Relaxed structures from a DFT study of a Si dangling bond (backed by two Si and one O) near the interface of HfSiO4 on Si(001)

They can include metastable forms and reference structures, such as a clean host or a free molecule. Learned potentials proposed many of the starting structures, and made any amorphous part.

A reaction's end (FH4Hf19O88Si123, net moment 1 μB), relaxed in r2SCAN:
235
Lattice="10.8885 0 0 0 10.8885 0 -1.2979 0.0441 32.6726" pbc="T T T"
O 9.276 1.42 0.133
O 1.232 3.926 0.056
O 3.628 6.809 0.085
Si 0.275 5.211 0.439
Si 4.857 5.759 0.416
Si 5.643 10.225 0.388
Si 8.131 2.489 0.621
Si 7.46 8.635 0.588
Si 10.378 0.335 0.679
Si 2.308 2.869 0.729
Si 2.57 7.917 0.699
Si 6.505 1.214 1.736
Si 9.36 4.166 1.722
Si 6.488 6.859 1.77
Si 3.871 9.519 1.825
Si 3.878 4.133 1.883
Si 9.213 9.552 1.86
Si 1.072 1.4 2.034
Si 1.133 6.713 2.042
Si 5.226 2.667 3.129
Si 7.924 5.478 3.075
Si 10.588 8.159 3.204
Si 2.504 10.872 3.213
Si 7.882 0.009 3.257
Si 10.613 2.833 3.28
Si 5.159 8.14 3.253
Si 2.539 5.414 3.364
Si 6.599 4.068 4.479
Si 3.845 1.369 4.562
Si 9.257 1.405 4.581
Si 9.23 6.801 4.555
Si 1.117 9.508 4.552
Si 6.534 9.514 4.602
Si 1.119 4.087 4.671
Si 3.862 6.811 4.673
Si 10.649 0.015 5.903
Si 7.915 2.751 5.941
Si 5.256 5.412 5.927
Si 5.185 10.895 5.949
Si 2.484 2.694 5.971
Si 10.618 5.472 5.953
Si 2.464 8.178 5.971
Si 7.901 8.153 5.953
Si 1.114 1.337 7.322
Si 6.56 1.372 7.291
Si 3.865 4.077 7.288
Si 9.281 4.091 7.321
Si 1.103 6.814 7.312
Si 6.572 6.779 7.332
Si 3.832 9.538 7.329
Si 9.29 9.534 7.27
Si 2.494 5.446 8.644
Si 7.925 10.885 8.641
Si -0.243 2.716 8.683
Si 5.214 2.729 8.663
Si 7.936 5.437 8.71
Si -0.248 8.183 8.656
Si 5.198 8.157 8.687
Si 2.472 10.883 8.706
Si 9.263 1.344 10.028
Si 3.867 1.374 10.019
Si 1.151 4.087 10.017
Si 3.83 6.795 10.047
Si 9.303 6.827 10.032
Si 1.112 9.499 10.046
Si 6.587 9.524 10.032
Si 6.558 4.071 10.056
Si 2.535 2.747 11.39
Si 7.896 2.683 11.42
Si -0.201 5.472 11.373
Si 5.209 5.451 11.424
Si 2.47 8.146 11.435
Si 7.944 8.161 11.423
Si -0.271 10.853 11.383
Si 5.219 10.9 11.386
Si 1.161 1.321 12.631
Si 9.292 4.106 12.655
Si 3.87 9.537 12.729
Si 6.53 1.331 12.834
Si 3.879 4.096 12.814
Si 1.117 6.792 12.829
Si 6.575 6.808 12.787
Si 9.295 9.503 12.813
Si -0.188 2.72 13.908
Si 7.961 5.398 14.108
Si 5.226 8.229 14.146
Si 2.463 10.872 14.065
Si 5.193 2.722 14.24
Si 2.528 5.46 14.201
Si -0.249 8.143 14.227
Si 7.891 10.826 14.19
Si 9.357 1.405 15.25
Si 1.124 3.983 15.361
Si 3.709 1.362 15.504
Si 3.926 6.85 15.545
Si 1.196 9.513 15.518
Si 6.646 4.051 15.56
Si 9.224 6.779 15.551
Si 6.576 9.483 15.681
Si -0.123 0.188 16.632
Si -0.373 5.161 16.692
Si 5.684 5.845 16.724
Si 8.363 2.881 16.772
Si 2.046 2.434 16.909
Si 7.382 7.533 16.914
Si 2.844 8.468 16.912
Si 4.949 10.798 16.855
O 9.401 4.077 17.204
O 0.901 1.296 17.349
F -0.093 8.173 17.471
O 3.931 9.635 17.537
H 9.92 10.452 17.66
O 0.556 5.687 17.882
O 5.345 0.851 18.133
O 8.158 1.974 18.071
H 5.281 5.495 18.111
O 2.386 2.983 18.379
O 2.409 7.995 18.407
O 7.579 7.611 18.526
Hf 0.51 7.215 19.138
O 3.1 0.668 19.628
Si 4.722 1.042 19.618
O -0.403 0.519 19.852
O 9.718 5.938 19.942
O 9.863 8.585 19.885
Hf 8.76 1.754 19.972
Hf 1.454 2.133 20.001
Hf 3.189 9.429 19.967
O -0.165 3.311 20.132
O 1.236 9.383 20.122
O 5.012 2.515 20.195
O 7.408 0.45 20.33
O 4.162 5.136 20.303
O 8.268 3.679 20.399
Hf 8.222 7.357 20.398
O 1.763 6.422 20.459
Si -0.263 9.897 20.494
O 5.128 10.572 20.491
Si 9.654 4.45 20.672
O 4.046 7.806 20.713
Si 4.167 3.672 21.005
Si 3.283 6.349 20.972
O 2.633 3.204 21.11
O 7.541 9.052 21.303
Si 6.542 10.402 21.482
O 7.009 6.258 21.654
O 1.324 1.045 21.913
O 9.267 1.688 22.112
O 3.039 9.838 22.072
O -0.567 9.943 22.078
O 9.871 4.795 22.251
O 9.22 7.42 22.388
O 4.883 3.894 22.474
O 3.382 6.328 22.571
O 5.664 9.298 22.628
Si 2.599 0.379 22.739
O 6.85 0.611 22.685
O 3.799 1.4 22.912
Si 7.962 1.705 23.138
Si 9.592 6.072 23.221
Hf 4.005 8.144 23.192
Hf 7.255 8.057 23.208
Hf -0.23 0.453 23.327
Hf 6.508 5.083 23.298
O 7.29 3.149 23.373
O 5.647 6.981 23.831
O 1.976 8.038 23.984
O 1.797 0.106 24.135
O 8.189 5.92 24.067
Hf 4.552 2.725 24.183
O -0.014 6.175 24.179
O 8.852 1.032 24.366
O 7.761 9.164 24.697
Si 1.277 6.844 24.86
O -0.282 10.053 24.947
O 5.662 1.354 25.002
O 3.922 9.16 25.087
O 5.587 4.416 25.168
O 2.386 5.718 25.248
O 2.983 3.158 25.307
Hf 1.705 9.451 25.693
Hf 8.82 10.344 25.791
Si 2.493 4.42 26.199
O 0.897 7.715 26.176
Si 5.872 1.104 26.56
Si 4.503 9.237 26.601
O 7.407 0.699 26.927
O 1.037 4.272 26.931
O 9.804 1.186 26.956
O 5.622 8.136 27.014
O 5.037 10.702 26.995
Hf 5.685 4.418 27.189
O 1.168 10.604 27.236
O 5.566 2.489 27.308
O 3.556 4.616 27.446
O 8.962 9.209 27.411
O 3.146 9.097 27.47
O 7.606 4.696 27.723
Si 0.179 0.769 27.816
O 1.115 2.007 28.381
O 5.181 6.131 28.626
Si 5.779 7.644 28.575
Hf 8.379 1.095 28.678
Hf 0.581 4.081 28.772
O 9.551 3.205 28.89
Si 8.447 8.9 28.899
O 3.536 0.838 29.014
Si 8.627 4.597 28.972
O -0.943 5.611 29.043
O 7.361 7.684 28.963
O -0.614 0.31 29.193
Si 2.31 1.685 29.542
O 4.885 8.56 29.542
O 7.814 10.267 29.483
O 5.23 3.798 29.56
O 1.602 5.704 29.637
Hf 3.328 9.766 29.593
Hf 3.669 5.037 29.674
O 7.16 2.077 29.796
O -1.112 8.505 29.816
O 2.401 3.295 29.877
O 1.598 8.754 29.882
O 7.707 4.563 30.32
Si 6.538 3.407 30.43
Hf 0.158 7.005 30.361
O 1.589 0.644 30.571
Hf 0.197 10.085 30.709
O 3.851 10.239 31.519
O 3.986 5.378 31.571
O -0.946 6.085 31.712
H 6.599 8.262 31.9
O 6.128 3.199 31.975
O 0.425 8.403 32.035
O -1.007 10.77 32.052
H 1.705 2.2 32.311

A reaction's end (FH4Hf19O88Si123, net moment 1 μB), relaxed in r2SCAN:
235
Lattice="10.8885 0 0 0 10.8885 0 -1.2979 0.0441 32.6726" pbc="T T T"
O 1.199 3.94 0.048
O 9.239 1.433 0.127
O 3.588 6.817 0.057
Si 0.246 5.228 0.44
Si 4.822 5.776 0.425
Si 5.625 10.25 0.43
Si 8.099 2.505 0.621
Si 7.428 8.653 0.606
Si 10.345 0.353 0.675
Si 2.274 2.887 0.731
Si 2.549 7.927 0.715
Si 6.474 1.243 1.749
Si 9.322 4.189 1.714
Si 6.447 6.879 1.778
Si 3.839 9.535 1.837
Si 3.838 4.153 1.886
Si 9.184 9.573 1.863
Si 1.035 1.419 2.029
Si 1.098 6.73 2.044
Si 5.184 2.689 3.133
Si 7.882 5.494 3.071
Si 10.551 8.176 3.204
Si 2.46 10.89 3.212
Si 7.848 0.029 3.26
Si 10.573 2.853 3.271
Si 5.119 8.157 3.264
Si 2.499 5.432 3.367
Si 6.555 4.091 4.478
Si 9.183 6.823 4.548
Si 1.072 9.529 4.549
Si 3.798 1.39 4.559
Si 9.214 1.432 4.579
Si 6.492 9.539 4.603
Si 1.072 4.108 4.667
Si 3.814 6.833 4.677
Si 5.136 0.029 5.942
Si 10.601 0.039 5.891
Si 7.868 2.773 5.934
Si 5.208 5.433 5.921
Si 10.567 5.495 5.942
Si 7.854 8.173 5.946
Si 2.433 2.716 5.962
Si 2.414 8.201 5.966
Si 1.059 1.362 7.31
Si 6.507 1.399 7.282
Si 3.812 4.1 7.278
Si 9.229 4.119 7.313
Si 1.043 6.842 7.302
Si 6.518 6.803 7.325
Si 3.777 9.564 7.322
Si 9.239 9.562 7.256
Si 7.87 0.02 8.62
Si 5.159 2.754 8.648
Si 2.431 5.468 8.619
Si -0.303 8.216 8.64
Si 2.414 0.024 8.687
Si -0.3 2.74 8.664
Si 7.88 5.462 8.696
Si 5.14 8.18 8.668
Si 3.804 1.404 10.002
Si 9.198 1.375 10.009
Si 1.093 4.111 9.997
Si 6.499 4.096 10.044
Si 3.758 6.818 10.022
Si 9.241 6.864 10.012
Si 1.048 9.541 10.034
Si 6.525 9.552 10.01
Si -0.268 5.496 11.327
Si 5.16 0.04 11.35
Si 7.828 2.701 11.403
Si 2.479 2.777 11.365
Si 5.131 5.474 11.385
Si 2.406 8.179 11.399
Si 7.874 8.193 11.395
Si -0.336 10.9 11.361
Si 1.086 1.38 12.619
Si 9.233 4.13 12.622
Si 6.487 6.834 12.743
Si 3.817 9.56 12.697
Si 6.458 1.349 12.823
Si 3.824 4.117 12.802
Si 1.051 6.815 12.777
Si 9.211 9.56 12.78
Si -0.236 2.789 13.894
Si 2.427 0.039 13.992
Si 7.839 5.397 14.022
Si 2.472 5.509 14.146
Si -0.36 8.149 14.133
Si 5.17 8.258 14.118
Si 5.131 2.737 14.234
Si 7.819 10.858 14.186
Si 9.221 1.527 15.17
Si 1.178 9.471 15.339
Si 1.044 4.117 15.354
Si 9.051 6.825 15.426
Si 3.623 1.382 15.504
Si 3.888 6.849 15.511
Si 6.608 4.056 15.56
Si 6.5 9.506 15.685
Si -0.52 5.317 16.569
Si 5.632 5.856 16.698
Si 1.902 2.48 16.792
Si 8.365 2.95 16.79
Si 2.763 8.452 16.815
Si 4.859 10.793 16.826
O 0.582 1.46 16.937
Si 7.302 7.554 16.895
Si 0.325 10.745 17.034
O 9.379 4.181 17.226
F 9.706 10.375 17.424
O 3.822 9.624 17.527
O 0.288 6.179 17.68
O 5.313 0.815 18.117
O 8.186 2.057 18.109
H 5.217 5.503 18.078
H 1.155 10.344 18.188
O 2.197 2.83 18.344
O 2.121 8.099 18.283
O 7.617 7.533 18.508
Hf 0.584 7.136 19.329
Si 4.769 0.996 19.626
O 3.138 0.649 19.679
O 9.915 8.55 19.777
O -0.306 0.452 19.86
Hf 3.176 9.409 19.87
Hf 8.83 1.717 19.953
O 9.8 5.875 20.03
Hf 1.509 2.117 20.09
O 4.142 7.74 20.134
O 5.09 2.449 20.233
O -0.128 3.264 20.199
O 7.505 0.386 20.307
O 4.359 5.058 20.261
O 1.945 6.209 20.337
Hf 8.238 7.292 20.371
O 1.268 9.165 20.36
O 8.303 3.625 20.467
Si -0.227 9.827 20.515
O 5.2 10.531 20.477
Si 9.686 4.384 20.753
Si 3.511 6.362 20.757
Si 4.273 3.633 21.022
O 2.722 3.213 21.119
O 7.598 8.989 21.281
Si 6.616 10.361 21.449
O 7.052 6.221 21.67
O 1.386 0.953 21.929
O 9.335 1.649 22.115
O 3.162 9.758 22.062
O -0.614 9.896 22.078
O 9.926 4.729 22.327
O 3.606 6.549 22.34
O 9.292 7.366 22.364
O 4.927 3.878 22.512
O 5.733 9.245 22.613
Si 2.673 0.284 22.741
O 6.909 0.574 22.658
O 3.835 1.353 22.929
Si 8.022 1.666 23.129
Si 9.652 6.043 23.244
Hf 7.34 8.005 23.205
Hf -0.187 0.382 23.335
Hf 6.562 5.041 23.347
Hf 4.122 8.188 23.321
O 7.35 3.111 23.389
O 5.731 6.963 23.903
O 2.076 7.992 24.032
O 8.245 5.918 24.084
O 1.856 10.892 24.128
Hf 4.58 2.678 24.21
O 0.043 6.181 24.195
O 8.903 0.986 24.361
O 7.829 9.143 24.673
Si 1.345 6.812 24.89
O 5.678 1.295 25.021
O -0.237 10.008 24.969
O 5.621 4.38 25.177
O 2.445 5.656 25.211
O 3.982 9.202 25.162
O 3.011 3.105 25.332
Hf 1.75 9.421 25.741
Hf 8.859 10.315 25.808
Si 2.526 4.382 26.207
O 0.971 7.665 26.216
Si 5.91 1.091 26.585
Si 4.538 9.257 26.687
O 7.447 0.68 26.925
O 1.065 4.272 26.929
O -1.053 1.171 26.951
O 5.662 8.154 27.065
O 5.068 10.718 27.087
Hf 5.709 4.417 27.221
O 1.204 10.615 27.235
O 5.616 2.487 27.306
O 3.584 4.606 27.448
O 8.977 9.163 27.411
O 3.166 9.091 27.516
O 7.627 4.711 27.735
Si 0.209 0.771 27.823
O 1.134 2.013 28.391
O 5.187 6.141 28.645
Si 5.802 7.646 28.625
Hf 8.408 1.097 28.683
Hf 0.6 4.092 28.776
O 9.57 3.205 28.888
Si 8.471 8.888 28.912
O 3.542 0.845 29.05
Si 8.648 4.598 28.985
O 7.384 7.673 29.009
O -0.921 5.61 29.052
O -0.591 0.304 29.189
O 5.252 3.807 29.537
O 7.839 10.266 29.47
Si 2.316 1.694 29.57
O 1.621 5.714 29.633
O 4.906 8.566 29.584
Hf 3.677 5.044 29.695
Hf 3.347 9.777 29.655
O 7.172 2.075 29.785
O -1.085 8.509 29.823
O 2.41 3.306 29.89
O 1.617 8.769 29.919
O 7.724 4.553 30.328
Si 6.547 3.403 30.426
Hf 0.181 7.017 30.39
O 1.584 0.664 30.599
Hf 0.198 10.099 30.739
O 3.978 5.387 31.582
O 3.848 10.262 31.552
O -0.954 6.103 31.709
H 6.554 8.293 31.909
O 6.104 3.197 31.957
O -1.044 10.797 32.035
O 0.4 8.427 32.053
H 1.681 2.225 32.314

A reaction's end (FH4Hf19O88Si123, net moment 1 μB), relaxed in r2SCAN:
235
Lattice="10.8885 0 0 0 10.8885 0 -1.2979 0.0441 32.6726" pbc="T T T"
O 9.247 1.426 0.136
O 1.207 3.935 0.061
O 3.593 6.813 0.068
Si 4.828 5.771 0.432
Si 5.63 10.244 0.441
Si 0.255 5.223 0.451
Si 8.107 2.5 0.627
Si 7.435 8.647 0.618
Si 10.352 0.345 0.684
Si 2.282 2.882 0.744
Si 2.553 7.925 0.72
Si 9.331 4.179 1.728
Si 6.484 1.237 1.761
Si 6.454 6.87 1.79
Si 3.846 9.527 1.849
Si 3.848 4.147 1.899
Si 9.193 9.566 1.876
Si 1.044 1.409 2.04
Si 1.106 6.725 2.056
Si 5.193 2.681 3.147
Si 7.89 5.484 3.085
Si 10.559 8.168 3.219
Si 2.468 10.881 3.227
Si 7.858 0.021 3.275
Si 10.581 2.841 3.286
Si 5.126 8.146 3.277
Si 2.507 5.425 3.38
Si 6.565 4.081 4.496
Si 3.808 1.38 4.574
Si 9.226 1.419 4.599
Si 9.192 6.812 4.564
Si 1.083 9.519 4.568
Si 6.502 9.527 4.617
Si 1.082 4.097 4.682
Si 3.824 6.822 4.694
Si 10.614 0.026 5.917
Si 5.218 5.421 5.941
Si 5.146 0.017 5.958
Si 2.445 2.704 5.98
Si 7.878 2.761 5.953
Si 10.576 5.481 5.959
Si 2.424 8.189 5.986
Si 7.863 8.161 5.963
Si 1.077 1.349 7.337
Si 6.518 1.383 7.301
Si 3.823 4.086 7.3
Si 9.241 4.105 7.334
Si 1.053 6.828 7.321
Si 6.531 6.791 7.347
Si 9.25 9.544 7.28
Si 3.79 9.552 7.343
Si 2.442 5.456 8.641
Si 7.883 10.894 8.641
Si -0.285 2.729 8.687
Si 5.17 2.736 8.669
Si 7.891 5.447 8.72
Si -0.295 8.193 8.667
Si 5.152 8.167 8.691
Si 2.432 10.896 8.719
Si 3.825 1.388 10.038
Si 9.217 1.357 10.028
Si 1.106 4.101 10.026
Si 3.769 6.806 10.043
Si 9.254 6.837 10.049
Si 6.543 9.536 10.034
Si 6.51 4.077 10.065
Si 1.059 9.518 10.057
Si 5.187 0.022 11.388
Si 7.852 2.687 11.419
Si 2.489 2.764 11.392
Si -0.252 5.476 11.378
Si 5.139 5.455 11.402
Si 2.414 8.158 11.428
Si 7.888 8.176 11.423
Si -0.321 10.878 11.385
Si 1.096 1.362 12.644
Si 9.248 4.098 12.67
Si 3.822 9.546 12.717
Si 6.503 1.333 12.849
Si 3.829 4.108 12.828
Si 1.066 6.802 12.83
Si 6.49 6.816 12.758
Si 9.23 9.539 12.813
Si -0.235 2.736 13.949
Si 2.434 0.029 14.02
Si 7.854 5.392 14.04
Si 5.164 8.233 14.124
Si 5.162 2.727 14.228
Si 2.466 5.47 14.2
Si -0.326 8.158 14.189
Si 7.85 10.837 14.229
Si 9.336 1.405 15.33
Si 1.054 4.037 15.417
Si 1.152 9.546 15.432
Si 3.679 1.376 15.503
Si 9.078 6.799 15.453
Si 3.866 6.856 15.538
Si 6.603 4.06 15.565
Si 6.505 9.463 15.683
Si -0.507 5.275 16.604
Si -0.075 0.198 16.668
Si 5.619 5.848 16.713
Si 8.349 2.949 16.786
Si 2.753 8.503 16.824
Si 4.896 10.777 16.821
Si 2.061 2.485 16.884
Si 7.299 7.526 16.89
O 9.37 4.153 17.28
O 0.962 1.308 17.387
O 3.842 9.639 17.54
O 0.318 6.154 17.691
F 7.967 10.447 17.7
H 7.911 0.525 17.832
O 5.356 0.822 18.102
O 8.133 2.013 18.105
H 5.227 5.48 18.095
O 2.1 8.168 18.287
O 2.413 3.035 18.368
O 7.6 7.509 18.506
Hf 0.576 7.181 19.306
O 3.15 0.666 19.611
Si 4.783 1.018 19.599
O -0.352 0.473 19.793
O 9.902 8.575 19.754
Hf 3.192 9.43 19.873
Hf 8.843 1.769 20.009
Hf 1.528 2.126 19.952
O 9.806 5.917 20.01
O 4.143 7.75 20.123
O 5.088 2.47 20.215
O -0.119 3.282 20.151
O 4.317 5.069 20.251
O 1.258 9.263 20.293
O 7.483 0.474 20.351
O 8.323 3.682 20.437
O 1.922 6.276 20.354
Hf 8.228 7.321 20.36
Si -0.249 9.868 20.47
O 5.197 10.559 20.472
Si 9.719 4.425 20.721
Si 3.497 6.384 20.754
Si 4.239 3.637 21
O 2.698 3.184 21.087
O 7.59 9.027 21.266
Si 6.606 10.393 21.459
O 7.035 6.254 21.661
O 1.376 0.967 21.865
O 3.155 9.774 22.038
O -0.635 9.935 22.036
O 9.322 1.689 22.113
O 9.952 4.757 22.297
O 3.613 6.567 22.337
O 9.284 7.389 22.355
O 4.903 3.893 22.492
O 5.724 9.266 22.607
Si 2.656 0.313 22.694
O 6.911 0.574 22.694
O 3.829 1.366 22.907
Si 8.012 1.687 23.142
Si 9.65 6.06 23.226
Hf 7.336 8.028 23.194
Hf -0.183 0.402 23.306
Hf 6.539 5.066 23.33
Hf 4.117 8.208 23.318
O 7.333 3.13 23.374
O 5.729 6.988 23.903
O 2.071 8.007 24.015
O 8.239 5.918 24.057
O 1.844 10.916 24.085
Hf 4.566 2.694 24.191
O 0.032 6.202 24.19
O 8.916 1.015 24.357
O 7.833 9.16 24.664
Si 1.338 6.832 24.881
O -0.236 10.025 24.94
O 5.669 1.321 25.015
O 5.612 4.397 25.165
O 2.435 5.676 25.211
O 3.969 9.221 25.16
O 3.003 3.125 25.32
Hf 1.746 9.445 25.717
Hf 8.867 10.332 25.797
Si 2.523 4.399 26.203
O 0.967 7.694 26.202
Si 5.909 1.107 26.577
Si 4.529 9.275 26.687
O 7.447 0.691 26.913
O -1.054 1.186 26.949
O 1.064 4.283 26.93
O 5.653 8.169 27.058
O 5.064 10.736 27.077
Hf 5.709 4.431 27.209
O 1.205 10.641 27.207
O 5.623 2.502 27.305
O 3.584 4.615 27.442
O 8.987 9.179 27.401
O 3.161 9.11 27.52
O 7.627 4.721 27.732
Si 0.211 0.785 27.818
O 1.135 2.022 28.394
O 5.189 6.149 28.64
Si 5.803 7.656 28.616
Hf 8.409 1.104 28.675
Hf 0.601 4.1 28.778
O 9.57 3.212 28.884
Si 8.477 8.896 28.9
Si 8.647 4.605 28.983
O 7.388 7.683 28.989
O 3.543 0.851 29.057
O -0.922 5.616 29.054
O -0.586 0.306 29.181
O 5.253 3.813 29.544
O 7.842 10.271 29.46
Si 2.316 1.701 29.575
O 1.621 5.722 29.637
O 4.911 8.573 29.582
Hf 3.682 5.05 29.697
Hf 3.351 9.783 29.662
O 7.175 2.079 29.781
O -1.084 8.512 29.818
O 2.412 3.314 29.892
O 1.619 8.778 29.922
O 7.725 4.557 30.326
Si 6.55 3.405 30.427
Hf 0.179 7.019 30.396
O 1.581 0.672 30.603
Hf 0.199 10.103 30.737
O 3.98 5.388 31.586
O 3.851 10.262 31.562
O -0.944 6.097 31.718
H 6.561 8.286 31.922
O 6.116 3.193 31.962
O -1.04 10.792 32.041
O 0.406 8.426 32.056
H 1.69 2.221 32.326

A reaction's end (FH4Hf19O88Si123, net moment 1 μB), relaxed in r2SCAN:
235
Lattice="10.8885 0 0 0 10.8885 0 -1.2979 0.0441 32.6726" pbc="T T T"
O 9.251 1.428 0.132
O 1.216 3.936 0.051
O 3.602 6.815 0.067
Si 0.261 5.222 0.445
Si 4.835 5.773 0.43
Si 5.638 10.245 0.434
Si 8.111 2.5 0.627
Si 7.443 8.648 0.607
Si 10.356 0.348 0.681
Si 2.29 2.883 0.734
Si 2.559 7.924 0.717
Si 9.34 4.18 1.721
Si 6.49 1.235 1.756
Si 6.464 6.872 1.78
Si 3.854 9.529 1.841
Si 3.855 4.147 1.891
Si 9.198 9.565 1.868
Si 1.052 1.412 2.031
Si 1.114 6.722 2.05
Si 5.201 2.682 3.137
Si 7.9 5.487 3.074
Si 10.568 8.169 3.207
Si 2.478 10.884 3.214
Si 7.865 0.02 3.266
Si 10.591 2.844 3.277
Si 5.136 8.148 3.266
Si 2.516 5.424 3.373
Si 6.575 4.082 4.481
Si 3.817 1.382 4.562
Si 9.236 1.419 4.585
Si 9.202 6.813 4.551
Si 1.093 9.521 4.551
Si 6.51 9.527 4.607
Si 1.091 4.098 4.672
Si 3.835 6.824 4.681
Si 5.155 0.018 5.943
Si 10.625 0.027 5.897
Si 7.889 2.764 5.936
Si 5.23 5.423 5.924
Si 10.587 5.485 5.946
Si 7.873 8.161 5.949
Si 2.454 2.704 5.967
Si 2.435 8.193 5.968
Si 1.084 1.348 7.318
Si 6.53 1.385 7.281
Si 3.836 4.089 7.281
Si 9.251 4.107 7.317
Si 1.066 6.832 7.302
Si 6.542 6.79 7.33
Si 9.264 9.546 7.259
Si 3.799 9.555 7.327
Si 5.183 2.738 8.646
Si 2.455 5.459 8.618
Si -0.283 8.197 8.646
Si 7.899 10.898 8.617
Si -0.274 2.729 8.666
Si 7.902 5.446 8.703
Si 5.164 8.17 8.669
Si 2.438 10.898 8.699
Si 3.832 1.395 10.009
Si 9.227 1.361 10.009
Si 1.12 4.102 9.997
Si 6.524 4.073 10.046
Si 3.784 6.808 10.021
Si 9.269 6.839 10.024
Si 1.066 9.522 10.04
Si 6.56 9.538 10.003
Si 5.201 0.028 11.341
Si -0.24 5.471 11.344
Si 7.862 2.683 11.407
Si 2.506 2.777 11.367
Si 5.149 5.451 11.377
Si 2.423 8.153 11.403
Si 7.903 8.18 11.394
Si -0.312 10.887 11.366
Si 1.116 1.376 12.613
Si 9.266 4.101 12.645
Si 6.52 6.804 12.726
Si 3.85 9.553 12.67
Si 6.487 1.335 12.823
Si 3.843 4.119 12.815
Si 1.08 6.785 12.798
Si 9.236 9.543 12.787
Si -0.204 2.758 13.924
Si 2.478 0.041 13.963
Si 7.872 5.386 14.025
Si 5.144 8.179 14.046
Si -0.311 8.148 14.134
Si 5.165 2.736 14.22
Si 2.487 5.481 14.193
Si 7.84 10.848 14.185
Si 9.306 1.447 15.25
Si 1.205 9.526 15.323
Si 1.075 4.048 15.413
Si 9.086 6.817 15.417
Si 3.68 1.377 15.484
Si 3.881 6.886 15.546
Si 6.618 4.06 15.557
Si 6.84 9.738 16.092
Si -0.084 0.168 16.465
Si -0.492 5.307 16.574
Si 5.627 5.851 16.7
Si 8.374 2.956 16.785
Si 2.758 8.546 16.823
Si 2.011 2.433 16.871
Si 7.321 7.504 16.902
Si 4.903 10.835 16.86
H 7.718 10.371 17.144
O 0.902 1.231 17.247
O 9.381 4.191 17.228
O 3.843 9.676 17.539
F 10.074 10.152 17.576
O 0.303 6.194 17.675
O 5.27 0.919 18.137
O 8.219 2.053 18.103
H 5.226 5.483 18.08
O 2.07 8.222 18.271
O 2.312 2.937 18.378
O 7.639 7.458 18.514
Hf 0.561 7.197 19.305
Si 4.739 1.042 19.649
O 3.113 0.671 19.682
O 9.893 8.57 19.819
O -0.314 0.494 19.873
Hf 3.179 9.441 19.897
Hf 8.826 1.742 19.969
Hf 1.494 2.128 20.047
O 9.807 5.903 20.032
O 4.141 7.758 20.097
O -0.137 3.287 20.178
O 7.5 0.402 20.311
O 5.062 2.477 20.287
O 4.317 5.074 20.266
O 1.926 6.282 20.315
O 1.253 9.245 20.324
Hf 8.234 7.297 20.388
O 8.301 3.657 20.459
Si -0.247 9.869 20.515
O 5.184 10.562 20.475
Si 9.688 4.41 20.746
Si 3.493 6.398 20.738
Si 4.22 3.66 21.046
O 2.675 3.223 21.132
O 7.573 8.999 21.279
Si 6.605 10.379 21.445
O 7.035 6.234 21.686
O 1.372 0.983 21.931
O 9.315 1.68 22.125
O 3.145 9.778 22.064
O -0.628 9.926 22.083
O 9.919 4.747 22.324
O 3.585 6.596 22.32
O 9.271 7.381 22.384
O 4.878 3.92 22.535
O 5.712 9.261 22.613
Si 2.656 0.312 22.74
O 6.897 0.579 22.663
O 3.828 1.368 22.934
Si 8 1.679 23.137
Hf 7.319 8.022 23.209
Hf -0.197 0.411 23.336
Si 9.637 6.052 23.254
Hf 4.108 8.208 23.333
O 7.304 3.115 23.39
Hf 6.54 5.058 23.354
O 5.71 6.98 23.912
O 2.062 8.004 24.039
O 8.23 5.915 24.093
O 1.844 10.911 24.128
Hf 4.578 2.689 24.217
O 0.03 6.189 24.204
O 8.885 1.005 24.367
O 7.814 9.156 24.679
Si 1.331 6.824 24.899
O 5.67 1.298 25.031
O -0.246 10.029 24.971
O 5.614 4.394 25.191
O 2.434 5.671 25.222
O 3.965 9.222 25.174
O 3.009 3.119 25.339
Hf 1.737 9.437 25.74
Hf 8.849 10.329 25.809
Si 2.522 4.394 26.215
O 0.956 7.682 26.222
Si 5.903 1.097 26.595
Si 4.528 9.266 26.697
O 7.442 0.69 26.935
O 1.061 4.278 26.938
O -1.058 1.182 26.959
O 5.651 8.158 27.067
O 5.065 10.723 27.101
Hf 5.707 4.423 27.229
O 1.202 10.628 27.239
O 5.608 2.494 27.314
O 8.975 9.178 27.414
O 3.579 4.616 27.457
O 3.158 9.097 27.53
O 7.626 4.713 27.743
Si 0.205 0.781 27.828
O 1.132 2.019 28.4
Si 5.8 7.652 28.627
Hf 8.406 1.101 28.691
O 5.188 6.145 28.653
Hf 0.599 4.096 28.785
O 9.569 3.208 28.899
Si 8.471 8.895 28.914
Si 8.647 4.602 28.993
O 7.384 7.68 29.005
O 3.543 0.851 29.058
O -0.923 5.614 29.059
O -0.591 0.308 29.194
O 5.25 3.81 29.549
O 7.839 10.27 29.479
Si 2.315 1.699 29.578
O 1.62 5.718 29.642
O 4.907 8.571 29.59
Hf 3.677 5.048 29.7
Hf 3.349 9.782 29.659
O 7.171 2.079 29.793
O -1.085 8.511 29.824
O 2.409 3.311 29.899
O 1.619 8.771 29.925
O 7.723 4.557 30.337
Si 6.547 3.406 30.435
Hf 0.179 7.018 30.394
O 1.585 0.666 30.605
Hf 0.201 10.099 30.739
O 3.987 5.386 31.588
O 3.855 10.266 31.558
O -0.947 6.099 31.717
H 6.57 8.288 31.911
O 6.111 3.196 31.969
O -1.036 10.791 32.042
O 0.407 8.423 32.058
H 1.699 2.221 32.319
